Simulation summary

Q: What does ωB97M-V//ωB97X-D3(BJ) give for the gas-phase dissociative ionization e⁻ + SiPhF2 → SiPhF⁺ + F + 2 e⁻ (remark: not checked against measurements)?
A: The 0 K thermochemical threshold energy is 13.29 eV.

Task: estimate the GGA-PBEsol result for Ta-site Mg impurity at the screw dislocation (b = 1/2⟨111⟩) in cubic Ta (space group Im-3m) (b = 1/2⟨111⟩, line direction ⟨111⟩, defect spacing of 8.5 Å along the line).
Answer: distance between Mg and its closest neighboring atom at the core 2.82 Å, Löwdin charge on Mg at the dislocation core 1.20 e, distance of the lowest-energy site from the dislocation core centre 3.0 Å and ΔV/V (Voronoi) of its most favorable site in the clean core 0.6 %

Q: What does r²SCAN+rVV10//rev-vdW-DF2 give for H loss from BH2OCH(CH2N(CH3)2)(CH3)* to give BHOCH(CH2N(CH3)2)(CH3)* + H* on the Cu(111) facet (remark: the same calculation in rev-vdW-DF2 missed its lab check)?
A: The intrinsic activation energy of the surface step, from the adsorbed reactant is 0.28 eV and the apparent activation barrier, referenced to the gas-phase reactant is -0.78 eV.

Q: What does GGA-PBEsol give for the fcc-Cu(001)/hcp-Ru(10-10) heterointerface (listed bottom to top, common cell with 11:6 surface unit cells, peak strain 1.8%, successive crystals' close-packed directions rotated 18°) (remark: the same calculation in r2SCAN missed its lab check; an idealized interface)?
A: The interfacial work of adhesion, Ru overlayer on Cu is 3.66 J/m^2.

Q: What does transition-state theory on r²SCAN+rVV10 give for the reaction Mo(MeCp)(CO)2(NO) → O* + C8H7MoNO2* (Mo(MeCp)(CO)2(NO) = dicarbonyl(methylcyclopentadienyl)(nitrosyl)molybdenum) at a full inhibitor layer of acetylacetone (enol) (bound by Hacac → C5H7O2* + ½ H2; 3.4 per nm²), less one molecule per cell, on pristine TiN(100) (10 Pa gas pressure, 1.78 nm² cell) (remark: not checked against measurements; from a constrained structure, not a true saddle; the rate leaves out the wait in a deeper state, so may be far too fast; the top may be a constrained point on the way into the layer; with estimated vibrations)?
A: The k_B T² d ln k/dT for the reaction from the adsorbed state at 250 °C is 0.43 eV, the base-10 logarithm of the Arrhenius A factor for reaction from the adsorbed precursor state in s⁻¹ at 250 °C is 11.1, the log10(k/s⁻¹) from the adsorbed state at 250 °C is 7.0, the lg(k_rev/s⁻¹), T = 250 °C is -17.3 and the log10 of the reaction probability per impingement at T = 250 °C is -6.3.

Task: estimate the r2SCAN meta-GGA result for cubic NiAl (space group Pm-3m) (pure shear stress on the (123) plane in the [11-1] direction).
Answer: shear modulus G at small strain 55 GPa

Task: estimate the one-shot HSE06 on r²SCAN+rVV10 orbitals and geometries result for a free-standing (101) film of 8 cation layers cut from polar orthorhombic (Pca21) Hf0.5Zr0.5O2 (polar axis c, Hf and Zr in alternate planes, with 1 × (F⁻ added on the positive face and H⁺ added on the negative face) per 37 Å² cell) (remark: not checked against measurements; sensitive to the arrangement of H; the k-mesh can miss a band edge).
Answer: electron affinity from the bulk CBM at the positive polar surface 2.01 eV and electron affinity from the bulk CBM at the negative polar surface 1.17 eV

Q: What does harmonic transition-state theory on r²SCAN+rVV10//rev-vdW-DF2 give for Rh(CH2CHCH2)3(ads) → Rh(CH2CHCH2)2(ads) + CH2CHCH2(ads) on H-covered Rh(111), initial H coverage 12.7 atoms nm⁻² (slab cell with a surface area of 1.57 nm²) (remark: the same calculation in rev-vdW-DF2 missed its lab check on clean surfaces' barriers; any barrier to entering the layer is left out; DFT didn't follow the whole path; the slab's lower magnetic state isn't used; may be too fast, as any rise to the separated fragments isn't counted)?
A: The log10 of the reactive sticking probability at 300 °C, assuming no blocking by the layer is 0.0.